formula	system	theory	remark	shortest bond from adsorbate F to surface Ti [Å]
atomic F adsorbed on bare TiN(111), ending in Ti	adsorbate density 1.08 nm^-2	vdW-DF2	-	2.19
SiF2 adsorbed on the clean C54 TiSi2(001) surface	0.64 intact molecules per nm²	rev-vdW-DF2	may include a relaxation of the slab itself; the thin slab distorts; the surface is metastable, as it has a lower form; a bond of the surface opens	2.15